Simulation summary

DFT-r2SCAN gives Al5CuNiBa (Imm2) a quadrupole coupling size (Ni) of 5.50 MHz, a highest NQR line (Ni) of 2.88 MHz, a field gradient Vzz (Cu) of 0.41 ×10²¹ V/m², a field gradient's asymmetry (Cu) of 0.70, a quadrupole coupling size (Cu) of 2.16 MHz and a highest NQR line (Cu) of 1.17 MHz.
r²SCAN+rVV10 gives C15H18ClNO (P2_1) a quadrupole coupling size (N) of 4.22 MHz, a highest NQR line (N) of 3.19 MHz, a field gradient Vzz (Cl) of 36.6 ×10²¹ V/m², a field gradient's asymmetry (Cl) of 0.03, a quadrupole coupling size (Cl) of 72.3 MHz and a highest NQR line (Cl) of 36.2 MHz.
r²SCAN+rVV10 predicts that Ca4BiAs2 (I-42d) has a quadrupole coupling size (Bi) of 149 MHz, a highest NQR line (Bi) of 24.8 MHz, a field gradient Vzz (As) of -6.31 ×10²¹ V/m², a field gradient's asymmetry (As) of 0.27, a quadrupole coupling size (As) of 47.4 MHz and a highest NQR line (As) of 24.0 MHz.
r²SCAN+rVV10 gives NH4NiWSe4 (P1) a quadrupole coupling size (Ni) of 55.5 MHz, a highest NQR line (Ni) of 28.0 MHz, a field gradient Vzz (W) of -18.8 ×10²¹ V/m² and a field gradient's asymmetry (W) of 0.32.
DFT-r2SCAN predicts that RbNa2PO4 (I-42m) has a quadrupole coupling size (O) of 5.10 MHz and a highest NQR line (O) of 1.53 MHz.
DFT-r2SCAN predicts that CuAu-type copper indium sulfide has a quadrupole coupling size (In) of 6.67 MHz, a highest NQR line (In) of 1.11 MHz, a field gradient Vzz (S) of -6.35 ×10²¹ V/m², a field gradient's asymmetry (S) of 0.56, a quadrupole coupling size (S) of 10.7 MHz and a highest NQR line (S) of 5.60 MHz.
DFT-r2SCAN predicts that La3Cu4As4O2 (I4/mmm) has a quadrupole coupling size (O) of 0.398 MHz and a highest NQR line (O) of 0.119 MHz.
DFT-r2SCAN gives Co2ScP2 (I4/mmm) a quadrupole coupling size (Co) of 14.6 MHz, a highest NQR line (Co) of 3.07 MHz, a field gradient Vzz (P) of 4.43 ×10²¹ V/m² and a field gradient's asymmetry (P) of 0.00.
r²SCAN+rVV10 gives LiSrSb (Pnma) a quadrupole coupling size (Sr) of 14.0 MHz, a highest NQR line (Sr) of 2.31 MHz, a field gradient Vzz (Sb) of 4.20 ×10²¹ V/m², a field gradient's asymmetry (Sb) of 0.32, a quadrupole coupling size (Sb) of 55.2 MHz and a highest NQR line (Sb) of 16.2 MHz.
DFT-r2SCAN predicts that NaLiCO3 (lithium sodium carbonate) (P-62m) has a quadrupole coupling size (Li) of 0.179 MHz and a highest NQR line (Li) of 0.091 MHz.
r²SCAN+U gives NaCaMn3Si5O14(OH) (P-1) a quadrupole coupling size (Ca) of 3.61 MHz, a highest NQR line (Ca) of 0.725 MHz, a field gradient Vzz (H) of 1.70 ×10²¹ V/m², a field gradient's asymmetry (H) of 0.15, a quadrupole coupling size (H) of 0.118 MHz and a highest NQR line (H) of 0.093 MHz.
r²SCAN+rVV10 gives PuNiBaSe3 (Cmcm) a quadrupole coupling size (Ni) of 10.1 MHz and a highest NQR line (Ni) of 5.56 MHz.
DFT-r2SCAN gives BaCaNb4O12 (P4/mmm) a quadrupole coupling size (Ca) of 0.387 MHz, a highest NQR line (Ca) of 0.083 MHz, a field gradient Vzz (Nb) of 1.22 ×10²¹ V/m², a field gradient's asymmetry (Nb) of 0.52, a quadrupole coupling size (Nb) of 9.47 MHz and a highest NQR line (Nb) of 1.54 MHz.
DFT-r2SCAN predicts that Ba2Rh3Ir2B4 (Fmmm) has a quadrupole coupling size (B) of 0.747 MHz and a highest NQR line (B) of 0.386 MHz.
r²SCAN+U predicts that Rb2NiPu3O12 (P-1) has a quadrupole coupling size (Ni) of 3.32 MHz and a highest NQR line (Ni) of 1.78 MHz.
DFT-r2SCAN gives Ga5Ni2La (Immm) a quadrupole coupling size (Ni) of 3.14 MHz and a highest NQR line (Ni) of 1.63 MHz.
DFT-r2SCAN predicts that MgCuAcSe3 (P2_1/m) has a quadrupole coupling size (Mg) of 3.20 MHz, a highest NQR line (Mg) of 0.940 MHz, a field gradient Vzz (Ac) of 12.5 ×10²¹ V/m² and a field gradient's asymmetry (Ac) of 0.42.
r²SCAN+U+rVV10 gives Rb2CrCl3F (Immm) a quadrupole coupling size (Cr) of 32.0 MHz, a highest NQR line (Cr) of 16.1 MHz, a field gradient Vzz (F) of 11.6 ×10²¹ V/m² and a field gradient's asymmetry (F) of 0.04.
DFT-r2SCAN gives In6Mg2Sr (Immm) a quadrupole coupling size (Mg) of 3.07 MHz and a highest NQR line (Mg) of 0.921 MHz.
DFT-r2SCAN gives Al2Ta2Hf (P4/mbm) a quadrupole coupling size (Ta) of 1143 MHz, a highest NQR line (Ta) of 245 MHz, a field gradient Vzz (Al) of 0.77 ×10²¹ V/m², a field gradient's asymmetry (Al) of 0.13, a quadrupole coupling size (Al) of 2.73 MHz and a highest NQR line (Al) of 0.815 MHz.
DFT-r2SCAN gives Pt5PdHf2 (Pbam) a quadrupole coupling size (Pd) of 101 MHz and a highest NQR line (Pd) of 30.2 MHz.
r²SCAN+rVV10 gives C21H17AsO (P2_1) a quadrupole coupling size (O) of 10.7 MHz and a highest NQR line (O) of 2.97 MHz.
r²SCAN+U predicts that NiCuP2O7 (P-1) has a quadrupole coupling size (Ni) of 9.96 MHz and a highest NQR line (Ni) of 5.71 MHz.
r²SCAN+U predicts that NiZnMg14O16 (P4/mmm) has a quadrupole coupling size (Ni) of 1.14 MHz and a highest NQR line (Ni) of 0.571 MHz.
DFT-r2SCAN gives GaPt4Sb (P4/mmm) a quadrupole coupling size (Sb) of 88.3 MHz and a highest NQR line (Sb) of 26.5 MHz.
DFT-r2SCAN gives Co2MgGe2 (I4/mmm) a quadrupole coupling size (Co) of 14.8 MHz, a highest NQR line (Co) of 3.17 MHz, a field gradient Vzz (Ge) of 2.95 ×10²¹ V/m², a field gradient's asymmetry (Ge) of 0.00, a quadrupole coupling size (Ge) of 14.0 MHz and a highest NQR line (Ge) of 2.33 MHz.
DFT-r2SCAN predicts that K4CdZnGe2 (C2/m) has a quadrupole coupling size (Ge) of 14.6 MHz and a highest NQR line (Ge) of 2.39 MHz.
DFT-r2SCAN predicts that NiZrHf (Fmmm) has a quadrupole coupling size (Zr) of 45.1 MHz, a highest NQR line (Zr) of 12.3 MHz, a field gradient Vzz (Ni) of -1.54 ×10²¹ V/m², a field gradient's asymmetry (Ni) of 0.56, a quadrupole coupling size (Ni) of 6.04 MHz and a highest NQR line (Ni) of 3.18 MHz.
DFT-r2SCAN predicts that Ca2CuGa (P21/m) has a quadrupole coupling size (Ga) of 13.0 MHz and a highest NQR line (Ga) of 6.51 MHz.
DFT-r2SCAN gives Ca8Sb4H2O (I4/mmm) a quadrupole coupling size (H) of 0.0006 MHz and a highest NQR line (H) of 0.0004 MHz.
r²SCAN+rVV10 predicts that C12H6N4O2S2 (P2_1/c) has a quadrupole coupling size (S) of 28.1 MHz and a highest NQR line (S) of 14.6 MHz.
DFT-r2SCAN gives InHf4MgC2 (P-6m2) a quadrupole coupling size (In) of 489 MHz, a highest NQR line (In) of 81.5 MHz, a field gradient Vzz (C) of 0.24 ×10²¹ V/m² and a field gradient's asymmetry (C) of 0.00.